Computed values

Q: What does scalar-relativistic PBE0 give for a neutral Ne atom interacting with a neutral Pt atom in vacuum (lowest electronic state found, relative to the separated-atom limit) (remark: not checked against measurements; lacks spin-orbit coupling, which matters here)?
A: The energy relative to the separated atoms at R = 0.9 Å is 138.4 eV, the energy relative to the separated atoms at R = 1 Å is 86.29 eV, the energy relative to the separated atoms at R = 1.1 Å is 53.43 eV, the energy relative to the separated atoms at R = 1.2 Å is 32.80 eV, the energy relative to the separated atoms at R = 1.3 Å is 20.02 eV and the energy relative to the separated atoms at R = 1.4 Å is 12.23 eV.

Task: estimate the scalar-relativistic PBE0 result for a neutral P atom interacting with a neutral Bi atom in vacuum (lowest electronic state found, relative to the separated-atom limit) (remark: not checked against measurements; lacks spin-orbit coupling, which matters here).
Answer: energy relative to the separated atoms at R = 1 Å 154.2 eV, energy relative to the separated atoms at R = 1.1 Å 101.4 eV, energy relative to the separated atoms at R = 1.2 Å 67.45 eV, energy relative to the separated atoms at R = 1.3 Å 44.71 eV, energy relative to the separated atoms at R = 1.4 Å 29.03 eV and energy relative to the separated atoms at R = 1.5 Å 18.08 eV

Q: What does scalar-relativistic ωB97M-V give for a neutral He atom interacting with a neutral F atom in vacuum (lowest electronic state found, relative to the separated-atom limit) (remark: not checked against measurements)?
A: The energy relative to the separated atoms at R = 0.25 Å is 296.2 eV, the energy relative to the separated atoms at R = 0.3 Å is 191.8 eV, the energy relative to the separated atoms at R = 0.35 Å is 127.7 eV, the energy relative to the separated atoms at R = 0.4 Å is 87.16 eV, the energy relative to the separated atoms at R = 0.45 Å is 60.99 eV and the energy relative to the separated atoms at R = 0.5 Å is 43.85 eV.

Q: What does scalar-relativistic LDA give for a neutral Mg atom interacting with a neutral I atom in vacuum (lowest electronic state found, relative to the separated-atom limit) (remark: not checked against measurements)?
A: The energy relative to the separated atoms at R = 1.1 Å is 73.11 eV, the energy relative to the separated atoms at R = 1.2 Å is 50.13 eV, the energy relative to the separated atoms at R = 1.3 Å is 34.87 eV, the energy relative to the separated atoms at R = 1.4 Å is 24.19 eV, the energy relative to the separated atoms at R = 1.5 Å is 16.43 eV and the energy relative to the separated atoms at R = 1.6 Å is 10.73 eV.

Q: What does scalar-relativistic PBE0 give for a neutral Rb atom interacting with a neutral Y atom in vacuum (lowest electronic state found, relative to the separated-atom limit) (remark: not checked against measurements)?
A: The energy relative to the separated atoms at R = 1.3 Å is 66.96 eV, the energy relative to the separated atoms at R = 1.4 Å is 46.99 eV, the energy relative to the separated atoms at R = 1.5 Å is 33.36 eV, the energy relative to the separated atoms at R = 1.6 Å is 23.73 eV, the energy relative to the separated atoms at R = 1.8 Å is 12.09 eV and the energy relative to the separated atoms at R = 2 Å is 6.123 eV.

Task: estimate the scalar-relativistic Hartree-Fock result for a neutral C atom interacting with a neutral F atom in vacuum (lowest electronic state found, relative to the separated-atom limit) (remark: not checked against measurements).
Answer: energy relative to the separated atoms at R = 0.6 Å 74.44 eV, energy relative to the separated atoms at R = 0.7 Å 35.22 eV, energy relative to the separated atoms at R = 0.8 Å 15.53 eV, energy relative to the separated atoms at R = 0.9 Å 4.990 eV, energy relative to the separated atoms at R = 1 Å -0.237 eV and energy relative to the separated atoms at R = 1.1 Å -2.588 eV

Task: estimate the scalar-relativistic r²SCAN result for a neutral Mg atom interacting with a neutral Bi atom in vacuum (lowest electronic state found, relative to the separated-atom limit) (remark: not checked against measurements).
Answer: energy relative to the separated atoms at R = 0.25 Å 9417.9 eV, energy relative to the separated atoms at R = 0.3 Å 6065.4 eV, energy relative to the separated atoms at R = 0.35 Å 4106.2 eV, energy relative to the separated atoms at R = 0.4 Å 2880.4 eV, energy relative to the separated atoms at R = 0.45 Å 2065.3 eV and energy relative to the separated atoms at R = 0.5 Å 1507.6 eV

Q: What does scalar-relativistic CCSD(T) give for an isolated pair of neutral Ne and Al atoms (lowest electronic state found, relative to the separate atoms) (remark: not checked against measurements)?
A: The energy relative to the separated atoms at R = 2.6 Å is 0.148 eV, the energy relative to the separated atoms at R = 2.8 Å is 0.074 eV and the energy relative to the separated atoms at R = 3 Å is 0.032 eV.

Q: What does scalar-relativistic Hartree-Fock give for an isolated pair of neutral Ne and Pb atoms (lowest electronic state found, relative to the separate atoms) (remark: not checked against measurements)?
A: The energy relative to the separated atoms at R = 0.25 Å is 7903.3 eV, the energy relative to the separated atoms at R = 0.3 Å is 5088.9 eV, the energy relative to the separated atoms at R = 0.35 Å is 3442.9 eV, the energy relative to the separated atoms at R = 0.4 Å is 2420.1 eV, the energy relative to the separated atoms at R = 0.45 Å is 1744.3 eV and the energy relative to the separated atoms at R = 0.5 Å is 1277.3 eV.

Task: estimate the scalar-relativistic CCSD(T) result for a neutral Ar atom interacting with a neutral Rb atom in vacuum (lowest electronic state found, relative to the separated-atom limit) (remark: not checked against measurements).
Answer: energy relative to the separated atoms at R = 1.5 Å 27.92 eV, energy relative to the separated atoms at R = 1.6 Å 20.56 eV, energy relative to the separated atoms at R = 1.8 Å 11.00 eV, energy relative to the separated atoms at R = 2 Å 5.742 eV, energy relative to the separated atoms at R = 2.2 Å 2.933 eV and energy relative to the separated atoms at R = 2.4 Å 1.478 eV

Task: estimate the scalar-relativistic LDA result for a neutral Zn atom interacting with a neutral Ga atom in vacuum (lowest electronic state found, relative to the separated-atom limit) (remark: not checked against measurements).
Answer: energy relative to the separated atoms at R = 2 Å 0.219 eV, energy relative to the separated atoms at R = 2.2 Å -0.488 eV and energy relative to the separated atoms at R = 2.4 Å -0.715 eV

Q: What does scalar-relativistic LDA give for a neutral H atom interacting with a neutral Re atom in vacuum (lowest electronic state found, relative to the separated-atom limit) (remark: not checked against measurements)?
A: The energy relative to the separated atoms at R = 0.07 Å is 8175.1 eV, the energy relative to the separated atoms at R = 0.1 Å is 4657.2 eV, the energy relative to the separated atoms at R = 0.125 Å is 3190.0 eV, the energy relative to the separated atoms at R = 0.15 Å is 2286.0 eV, the energy relative to the separated atoms at R = 0.2 Å is 1272.0 eV and the energy relative to the separated atoms at R = 0.25 Å is 771.9 eV.

Task: estimate the scalar-relativistic MP2 result for a neutral Al atom interacting with a neutral S atom in vacuum (lowest electronic state found, relative to the separated-atom limit) (remark: not checked against measurements).
Answer: energy relative to the separated atoms at R = 0.4 Å 1019.6 eV, energy relative to the separated atoms at R = 0.45 Å 770.9 eV, energy relative to the separated atoms at R = 0.5 Å 567.4 eV, energy relative to the separated atoms at R = 0.6 Å 320.1 eV, energy relative to the separated atoms at R = 0.7 Å 192.8 eV and energy relative to the separated atoms at R = 0.8 Å 122.9 eV

Q: What does scalar-relativistic MP2 give for an isolated pair of neutral Zr and Sb atoms (lowest electronic state found, relative to the separate atoms) (remark: not checked against measurements; less sure, as one determinant describes the pair poorly)?
A: The energy relative to the separated atoms at R = 1.8 Å is 8.855 eV.

Q: What does scalar-relativistic LDA give for a neutral Sc atom interacting with a neutral Cu atom in vacuum (lowest electronic state found, relative to the separated-atom limit) (remark: not checked against measurements)?
A: The energy relative to the separated atoms at R = 1.1 Å is 42.48 eV, the energy relative to the separated atoms at R = 1.2 Å is 25.46 eV, the energy relative to the separated atoms at R = 1.3 Å is 14.93 eV, the energy relative to the separated atoms at R = 1.4 Å is 8.486 eV, the energy relative to the separated atoms at R = 1.5 Å is 4.529 eV and the energy relative to the separated atoms at R = 1.6 Å is 2.047 eV.

Task: estimate the scalar-relativistic CCSD(T) result for a neutral Ne atom interacting with a neutral Lu atom in vacuum (lowest electronic state found, relative to the separated-atom limit) (remark: not checked against measurements).
Answer: energy relative to the separated atoms at R = 0.6 Å 562.3 eV, energy relative to the separated atoms at R = 0.7 Å 317.0 eV, energy relative to the separated atoms at R = 0.8 Å 187.1 eV, energy relative to the separated atoms at R = 1 Å 75.14 eV, energy relative to the separated atoms at R = 1.1 Å 49.46 eV and energy relative to the separated atoms at R = 1.2 Å 32.61 eV

Task: estimate the scalar-relativistic ωB97M-V result for an isolated pair of neutral Sc and Ti atoms (lowest electronic state found, relative to the separate atoms) (remark: not checked against measurements).
Answer: energy relative to the separated atoms at R = 1.1 Å 46.36 eV, energy relative to the separated atoms at R = 1.2 Å 29.45 eV, energy relative to the separated atoms at R = 1.3 Å 18.26 eV, energy relative to the separated atoms at R = 1.4 Å 10.97 eV, energy relative to the separated atoms at R = 1.5 Å 6.320 eV and energy relative to the separated atoms at R = 1.6 Å 3.489 eV

Task: estimate the scalar-relativistic CCSD(T) result for a neutral Kr atom interacting with a neutral Cd atom in vacuum (lowest electronic state found, relative to the separated-atom limit) (remark: not checked against measurements).
Answer: energy relative to the separated atoms at R = 1 Å 204.7 eV, energy relative to the separated atoms at R = 1.1 Å 131.9 eV, energy relative to the separated atoms at R = 1.2 Å 87.45 eV, energy relative to the separated atoms at R = 1.3 Å 59.27 eV, energy relative to the separated atoms at R = 1.4 Å 40.78 eV and energy relative to the separated atoms at R = 1.5 Å 28.36 eV

Q: What does scalar-relativistic Hartree-Fock give for an isolated pair of neutral Sc and Br atoms (lowest electronic state found, relative to the separate atoms) (remark: not checked against measurements)?
A: The energy relative to the separated atoms at R = 0.6 Å is 736.2 eV, the energy relative to the separated atoms at R = 0.7 Å is 457.6 eV, the energy relative to the separated atoms at R = 0.8 Å is 299.0 eV, the energy relative to the separated atoms at R = 0.9 Å is 197.6 eV, the energy relative to the separated atoms at R = 1 Å is 129.5 eV and the energy relative to the separated atoms at R = 1.1 Å is 86.55 eV.

Q: What does scalar-relativistic CCSD(T) give for a neutral Sb atom interacting with a neutral Bi atom in vacuum (lowest electronic state found, relative to the separated-atom limit) (remark: not checked against measurements; lacks spin-orbit coupling, which matters here)?
A: The energy relative to the separated atoms at R = 1.2 Å is 156.5 eV, the energy relative to the separated atoms at R = 1.3 Å is 102.3 eV, the energy relative to the separated atoms at R = 1.4 Å is 67.38 eV, the energy relative to the separated atoms at R = 1.5 Å is 44.47 eV, the energy relative to the separated atoms at R = 1.6 Å is 29.10 eV and the energy relative to the separated atoms at R = 1.8 Å is 11.41 eV.

Q: What does scalar-relativistic CCSD(T) give for a neutral Tc atom interacting with a neutral I atom in vacuum (lowest electronic state found, relative to the separated-atom limit) (remark: not checked against measurements; less sure, as one determinant describes the pair poorly)?
A: The energy relative to the separated atoms at R = 2.4 Å is -2.212 eV.

Task: estimate the scalar-relativistic LDA result for an isolated pair of neutral Ne and Si atoms (lowest electronic state found, relative to the separate atoms) (remark: not checked against measurements).
Answer: energy relative to the separated atoms at R = 1.4 Å 4.484 eV, energy relative to the separated atoms at R = 1.5 Å 2.931 eV, energy relative to the separated atoms at R = 1.6 Å 1.922 eV, energy relative to the separated atoms at R = 1.8 Å 0.792 eV, energy relative to the separated atoms at R = 2 Å 0.269 eV and energy relative to the separated atoms at R = 2.2 Å 0.036 eV

Task: estimate the scalar-relativistic Hartree-Fock result for a neutral Li atom interacting with a neutral C atom in vacuum (lowest electronic state found, relative to the separated-atom limit) (remark: not checked against measurements).
Answer: energy relative to the separated atoms at R = 1.2 Å 3.411 eV, energy relative to the separated atoms at R = 1.3 Å 1.361 eV, energy relative to the separated atoms at R = 1.4 Å -0.020 eV and energy relative to the separated atoms at R = 1.5 Å -0.917 eV

Task: estimate the scalar-relativistic r²SCAN result for a neutral Ga atom interacting with a neutral Pt atom in vacuum (lowest electronic state found, relative to the separated-atom limit) (remark: not checked against measurements).
Answer: energy relative to the separated atoms at R = 0.35 Å 8368.6 eV, energy relative to the separated atoms at R = 0.4 Å 5708.5 eV, energy relative to the separated atoms at R = 0.45 Å 4025.1 eV, energy relative to the separated atoms at R = 0.5 Å 2890.1 eV, energy relative to the separated atoms at R = 0.6 Å 1512.7 eV and energy relative to the separated atoms at R = 0.7 Å 833.0 eV

Q: What does scalar-relativistic PBE0 give for an isolated pair of neutral N and Mn atoms (lowest electronic state found, relative to the separate atoms) (remark: not checked against measurements)?
A: The energy relative to the separated atoms at R = 0.4 Å is 732.9 eV, the energy relative to the separated atoms at R = 0.45 Å is 532.2 eV, the energy relative to the separated atoms at R = 0.5 Å is 385.5 eV, the energy relative to the separated atoms at R = 0.6 Å is 200.9 eV, the energy relative to the separated atoms at R = 0.7 Å is 105.2 eV and the energy relative to the separated atoms at R = 0.8 Å is 55.96 eV.

Task: estimate the scalar-relativistic ωB97M-V result for a neutral Sc atom interacting with a neutral Xe atom in vacuum (lowest electronic state found, relative to the separated-atom limit) (remark: not checked against measurements).
Answer: energy relative to the separated atoms at R = 0.6 Å 1074.3 eV, energy relative to the separated atoms at R = 0.7 Å 643.2 eV, energy relative to the separated atoms at R = 0.8 Å 413.9 eV, energy relative to the separated atoms at R = 0.9 Å 279.9 eV, energy relative to the separated atoms at R = 1 Å 193.3 eV and energy relative to the separated atoms at R = 1.1 Å 132.6 eV

Task: estimate the scalar-relativistic r²SCAN result for the As–As pair (neutral atoms, isolated) (lowest electronic state found, relative to the separated-atom limit) (remark: not checked against measurements).
Answer: energy relative to the separated atoms at R = 1.2 Å 46.11 eV, energy relative to the separated atoms at R = 1.3 Å 28.39 eV, energy relative to the separated atoms at R = 1.4 Å 16.53 eV, energy relative to the separated atoms at R = 1.5 Å 8.586 eV, energy relative to the separated atoms at R = 1.6 Å 3.354 eV and energy relative to the separated atoms at R = 1.8 Å -2.040 eV

Task: estimate the scalar-relativistic LDA result for the Ir–Ir pair (neutral atoms, isolated) (lowest electronic state found, relative to the separated-atom limit) (remark: not checked against measurements).
Answer: energy relative to the separated atoms at R = 0.45 Å 7753.2 eV, energy relative to the separated atoms at R = 0.5 Å 5413.4 eV, energy relative to the separated atoms at R = 0.6 Å 2755.1 eV, energy relative to the separated atoms at R = 0.7 Å 1514.2 eV, energy relative to the separated atoms at R = 0.8 Å 866.4 eV and energy relative to the separated atoms at R = 0.9 Å 508.3 eV

Q: What does scalar-relativistic MP2 give for an isolated pair of neutral Mg and Lu atoms (lowest electronic state found, relative to the separate atoms) (remark: not checked against measurements)?
A: The energy relative to the separated atoms at R = 2 Å is 3.844 eV, the energy relative to the separated atoms at R = 2.2 Å is 2.206 eV, the energy relative to the separated atoms at R = 2.4 Å is 1.294 eV, the energy relative to the separated atoms at R = 2.6 Å is 0.685 eV, the energy relative to the separated atoms at R = 2.8 Å is 0.267 eV and the energy relative to the separated atoms at R = 3 Å is 0.095 eV.

Task: estimate the scalar-relativistic MP2 result for an isolated pair of neutral Ga and Ge atoms (lowest electronic state found, relative to the separate atoms) (remark: not checked against measurements).
Answer: energy relative to the separated atoms at R = 2.2 Å -2.092 eV

Q: What does scalar-relativistic MP2 give for a neutral Ni atom interacting with a neutral Re atom in vacuum (lowest electronic state found, relative to the separated-atom limit) (remark: not checked against measurements; lacks spin-orbit coupling, which matters here; less sure, as one determinant describes the pair poorly)?
A: The energy relative to the separated atoms at R = 1 Å is 140.4 eV, the energy relative to the separated atoms at R = 1.8 Å is 0.473 eV and the energy relative to the separated atoms at R = 2 Å is -0.552 eV.

Task: estimate the scalar-relativistic ωB97M-V result for a neutral Mo atom interacting with a neutral Sb atom in vacuum (lowest electronic state found, relative to the separated-atom limit) (remark: not checked against measurements).
Answer: energy relative to the separated atoms at R = 0.8 Å 608.1 eV, energy relative to the separated atoms at R = 0.9 Å 379.4 eV, energy relative to the separated atoms at R = 1 Å 246.9 eV, energy relative to the separated atoms at R = 1.1 Å 164.3 eV, energy relative to the separated atoms at R = 1.2 Å 110.1 eV and energy relative to the separated atoms at R = 1.3 Å 74.02 eV